DFT results

Task: estimate the DD-PBE0 result for O-vacancy defect in an a-Ga-Zn-O film composition of Ga:Zn = 2:1 (atomic) (168-atom sample no. 7, Fermi level at the conduction band minimum, against ½O2) (remark: a learned potential made the glass; not checked against measurements).
Answer: formation energy of the most favorable site in the 0 charge state 2.99 eV

Q: What does HSE06 (relaxed in HSE06) give for an O vacancy in amorphous In-Ga-Zn oxide (In:Ga:Zn = 1:1:4) (156-atom sample no. 4, Fermi level at the conduction band minimum, against ½O2) (remark: a learned potential made the glass; not checked against measurements; corrected for the glass's own relaxation)?
A: The formation energy of the most favorable site in the +2 charge state is 2.37 eV and the formation energy of the most favorable site in the 0 charge state is 2.41 eV.

Task: estimate the r2SCAN meta-GGA result for O-vacancy defect in an a-Ga-Zn-O film composition of Ga:Zn = 1:5 (atomic) (150-atom sample no. 3, Fermi level at the conduction band minimum, against ½O2) (remark: a learned potential made the glass; not checked against measurements).
Answer: formation energy of the most favorable site in the +2 charge state 2.66 eV and formation energy of the most favorable site in the 0 charge state 2.62 eV

Task: estimate the HISS result for a-In2O3 with interstitial H (180-atom sample no. 1, Fermi level at the conduction band minimum, against ½H2) (remark: a learned potential made the glass; not checked against measurements; includes a lasting rearrangement of the glass).
Answer: formation energy of the charge -1 defect at its most stable site as an OH group with two electrons trapped alongside 0.42 eV

Task: estimate the HISS result for H_i defect in amorphous In-Ga-Zn oxide, cation ratio In:Ga:Zn = 4:1:1 (174-atom sample no. 7, Fermi level at the conduction band minimum, against ½H2) (remark: a learned potential made the glass; not checked against measurements; includes a lasting rearrangement of the glass).
Answer: formation energy of the charge -1 defect at its most stable site as an OH group with two electrons trapped alongside 0.32 eV

Q: What does DD-PBE0 give for H_i defect in amorphous In-Ga-Zn oxide, cation ratio In:Ga:Zn = 5:1:3 (168-atom sample no. 2, Fermi level at the conduction band minimum, against ½H2) (remark: a learned potential made the glass; not checked against measurements)?
A: The formation energy of the most favorable site in the +1 charge state is -1.34 eV and the minimum E_form over sites (q = -1, non-hydride structures omitted at q = -1) is 0.04 eV.

Task: estimate the r2SCAN meta-GGA result for oxygen vacancy in 2:3:1 amorphous In-Ga-Zn oxide (In:Ga:Zn cation ratio) (174-atom sample no. 3, Fermi level at the conduction band minimum, against ½O2) (remark: a learned potential made the glass; not checked against measurements).
Answer: formation energy of the most favorable site in the +2 charge state 2.08 eV and formation energy of the most favorable site in the 0 charge state 2.68 eV

Task: estimate the DD-PBE0 result for amorphous indium gallium oxide (In:Ga = 2:1 in atomic ratio) with interstitial hydrogen (180-atom sample no. 8, Fermi level at the conduction band minimum, against ½H2) (remark: a learned potential made the glass; not checked against measurements).
Answer: formation energy of the most favorable site in the +1 charge state -1.00 eV and minimum E_form over sites (q = -1, non-hydride structures omitted at q = -1) 0.85 eV

Task: estimate the HSE06 hybrid DFT result for H_i defect in amorphous In-Ga-Zn oxide, cation ratio In:Ga:Zn = 5:1:6 (mean over samples, Fermi level at the conduction band minimum, against ½H2) (remark: a learned potential made the glass; not checked against measurements).
Answer: formation energy of the most favorable site in the +1 charge state -1.19 eV and minimum E_form over sites (q = -1, non-hydride structures omitted at q = -1) 0.81 eV

Q: What does HSE06 (relaxed in HSE06) give for H_i defect in amorphous In-Ga-Zn oxide, cation ratio In:Ga:Zn = 2:1:2 (161-atom sample no. 1, Fermi level at the conduction band minimum, against ½H2) (remark: a learned potential made the glass; not checked against measurements; includes a lasting rearrangement of the glass)?
A: The formation energy of the charge -1 defect at its most stable site as an OH group with two electrons trapped alongside is 0.27 eV.

Q: What does DD-PBE0 give for amorphous gallium zinc oxide (Ga:Zn = 1:1 in atomic ratio) with interstitial hydrogen (162-atom sample no. 6, Fermi level at the conduction band minimum, against ½H2) (remark: a learned potential made the glass; not checked against measurements; includes a lasting rearrangement of the glass)?
A: The formation energy of the charge -1 defect at its most stable site as an OH group with two electrons trapped alongside is -0.28 eV.

Q: What does HSE06 (relaxed in HSE06) give for amorphous gallium zinc oxide (Ga:Zn = 1:2 in atomic ratio) with interstitial hydrogen (156-atom sample no. 1, Fermi level at the conduction band minimum, against ½H2) (remark: a learned potential made the glass; not checked against measurements)?
A: The formation energy of the most favorable site in the +1 charge state is -0.41 eV, the minimum E_form over sites (q = -1, non-hydride structures omitted at q = -1) is 0.09 eV and the formation energy of the charge -1 defect at its most stable site as an OH group with two electrons trapped alongside is 0.10 eV.

Q: What does HSE06 (relaxed in HSE06) give for H_i defect in amorphous In-Ga-Zn oxide, cation ratio In:Ga:Zn = 4:2:3 (168-atom sample no. 6, Fermi level at the conduction band minimum, against ½H2) (remark: a learned potential made the glass; not checked against measurements; includes a lasting rearrangement of the glass)?
A: The formation energy of the charge -1 defect at its most stable site as an OH group with two electrons trapped alongside is 0.23 eV.

Q: What does DD-PBE0 give for O-vacancy defect in an a-In-Zn-O film composition of In:Zn = 5:1 (atomic) (174-atom sample no. 7, Fermi level at the conduction band minimum, against ½O2) (remark: a learned potential made the glass; not checked against measurements; corrected for the glass's own relaxation)?
A: The formation energy of the most favorable site in the +2 charge state is 1.42 eV.

Task: estimate the HSE06 (relaxed in HSE06) result for V_O defect in amorphous InGaZnO4 with a low density of 5.53 g/cm³ (168-atom sample no. 6, Fermi level at the conduction band minimum, against ½O2) (remark: a learned potential made the glass; not checked against measurements).
Answer: formation energy of the most favorable site in the 0 charge state 2.22 eV

Task: estimate the r2SCAN meta-GGA result for an O vacancy in amorphous In-Zn oxide (In:Zn = 1:1) (mean over samples, Fermi level at the conduction band minimum, against ½O2) (remark: a learned potential made the glass; not checked against measurements).
Answer: formation energy of the most favorable site in the +2 charge state 1.45 eV and formation energy of the most favorable site in the 0 charge state 2.54 eV